Computed values

We ran HSE06 on C2H5N3OS (space group P2_1/c, no. 14) and found that its calculated least direct gap is 4.91 eV and its calculated band gap with spin-orbit coupling is 4.86 eV.